First-principles data

crystal & symmetry & case & theory & remark & result \\
\hline
pristine Mo(110) & - & ordered monolayer of the sulfonic acid C8H18O3S (R-SO3H → RSO3* + ½ H2, R = octyl), grafting density 4.77 molecules/nm², 1 per simulation cell & BEEF-vdW on rev-vdW-DF2 geometries & not checked against measurements & per-molecule reaction energy ΔEr (from the uncoated surface and gaseous reactant, ΔEr < 0 favorable) -2.57 eV; work function of the bare surface 4.79 eV \\
IrAl & Pm-3m & free-standing 1.91 nm thick (110) film, 9 atomic layers, 300 K, current along [1-10] & RPBE on rescaled r2SCAN geometries & not checked against measurements & ballistic-limit G/W (chemical potential shift Δμ = -0.2 eV) 7.35 G₀/nm; ballistic-limit G/W (chemical potential shift Δμ = -0.1 eV) 7.02 G₀/nm; ballistic-limit G/W (chemical potential shift Δμ = +0.1 eV) 7.07 G₀/nm; ballistic-limit G/W (chemical potential shift Δμ = +0.2 eV) 7.71 G₀/nm \\
the gas-phase dissociative electron attachment e⁻ + Zr(MeCp)2Me(OMe) → Zr(MeCp)Me(OMe)⁻ + MeCp & - & - & PBE0-D3(BJ)//ωB97X-D3(BJ) & not checked against measurements & 0 K thermochemical threshold energy 3.66 eV \\
Y2Ru3Ge5 & Ibam & lattice parameters ordered b > a > c & r²SCAN & - & a-axis lattice constant 9.821 angstrom; lattice parameter b 12.410 angstrom; lattice parameter c 5.753 angstrom \\
amorphous indium gallium zinc oxide with an atomic ratio of In:Ga:Zn = 5:1:6 & - & Zn atom (with a share of the trapped electrons; neighbours O at 1.94, 1.96 and 2.03 Å; nearest metal In at 2.64 Å; 2.23 Å from the defect) at an O vacancy (charge 0; the missing O was bonded to 2 In and 2 Zn; nearest metals In at 1.4 Å, Zn at 2.2 Å, Zn at 2.6 Å, Zn at 2.6 Å and In at 2.7 Å) & r²SCAN & not checked against measurements; a learned potential made the glass; with the core hole its sign may differ & initial-state Zn 1s core-level binding energy shift relative to the Zn average in the defect-free film 0.80 eV; initial-state Zn 1s core-level binding energy shift relative to the same atom in the defect-free structure 0.65 eV \\
F adsorbed on a freestanding phosphorene monolayer & - & - & HSE & such sites, shapes and spins missed their lab check & N_↑ − N_↓ (q = +1) 0.0 μ_B; nearest-neighbour F–P distance in charge state +1 1.57 angstrom; F atom height h relative to the outer atomic plane of the sheet at charge +1 1.15 angstrom; atomic charge of F by Bader partitioning, total charge +1 -0.83 e; N_↑ − N_↓ (q = 0) 1 μ_B; nearest-neighbour F–P distance in charge state 0 1.64 angstrom \\
CHCHCHCHCH(ads) → CHCHCHCCH(ads) + H(ads) on NiSi(010) (Ni/Si termination, b < a < c) & - & - & optB88-vdW//rev-vdW-DF2 & the same calculation in rev-vdW-DF2 missed its lab check; the surface itself rearranges & activation energy (Ea) relative to the adsorbed reactant state 1.28 eV \\
Mn on the Ti sublattice at the (011) twin in C54 TiSi2 & - & 0.88 nm⁻² solute, setting a < b < c & LDA + Landauer transport & the same calculation in r2SCAN missed its lab check on pure metals' clean boundaries; the solute hardly binds there; the solute's site lies off the boundary plane; what a magnetic solute adds depends strongly on the functional; the functionals differ on the solute's moment; may not be converged; its magnetic state is unsure & spin-up RA product 2.16 fΩ m²; spin-down RA product 2.16 fΩ m² \\
hcp Ru(11-20) roughened by 0.5 monolayer of its own atoms on random lattice sites & - & mean of 2 samples, 80 Å² surface cell & LAK + Boltzmann transport & the same calculation in r2SCAN missed its lab check & fraction of drift momentum lost in surface scattering, 1 - p (0 if specular) 0.811; surface-scattering contribution to the resistivity–thickness product per surface, thick-film limit, averaged over current directions 6.23 μΩ cm nm; (ρ − ρ_bulk)·d per surface of a thick film, current parallel to [0001] 3.30 μΩ cm nm; (ρ − ρ_bulk)·d per surface of a thick film, current parallel to [1-100] 9.15 μΩ cm nm \\
am-Ga2O3 & - & Ga atom (with a share of the trapped electrons; neighbours O at 1.91, 1.93 and 2.10 Å; nearest metal Ga at 2.48 Å; 3.69 Å from the defect) at interstitial H (charge -1; as a hydroxyl; nearest metals Ga at 2.4 Å, Ga at 2.7 Å, Ga at 3.6 Å, Ga at 3.7 Å and Ga at 3.7 Å) & LAK ΔSCF on r2SCAN geometries & not checked against measurements; a learned potential made the glass; metals trap two of the electrons, and in HSE06 such forms are almost never as stable as charge +1; without the cell's charged background, about 0.2 eV higher per unit of positive charge & EB(Ga 2p) − ⟨EB(Ga 2p, defect-free film)⟩ -0.62 eV \\
amorphous indium gallium zinc oxide with an atomic ratio of In:Ga:Zn = 3:1:2 & - & Zn atom (neighbours O at 1.85, 1.87 and 1.99 Å; nearest metal Zn at 3.10 Å; 1.89 Å from the defect) at an O vacancy (charge +2; the missing O was bonded to 3 In and 1 Zn; nearest metals Zn at 1.9 Å, In at 2.3 Å, In at 2.4 Å, In at 2.6 Å and In at 3.4 Å) & r2SCAN ΔSCF & not checked against measurements; a learned potential made the glass; includes a lasting rearrangement of the glass; without the cell's charged background, about 0.2 eV higher per unit of positive charge & EB(Zn 2p) − ⟨EB(Zn 2p, defect-free film)⟩ 0.64 eV \\
t-phase (P42/nmc) HfO2(100) capacitor with shorted top and bottom W(110) electrodes & - & 8 cation planes thick, clamped to the polar phase's lattice, pseudocubic indices, fourfold axis in the plane along the polar phase's long axis, bcc W strained to fit the film, abrupt single-domain model, at the narrower of its two interfaces & r2SCAN+rVV10 & not checked against measurements & distance between the film's outermost cation plane and the first electrode plane 2.66 angstrom; rumpling of the electrode's first atomic plane 0.26 angstrom; σ_Bader (electrode half next to the interface) 1.97 e/nm²; average atoms-in-molecules (AIM) charge q(O) of the film's outermost oxygen -1.27 e; maximum O–cation rumpling at the film's termination (positive for O outward) 1.17 angstrom \\